DFT results

Ni3GaTe2, substitutional Sn on the Ga site in a sheet, Sn doping level: 25%; rev-vdW-DF2; work function 4.45 eV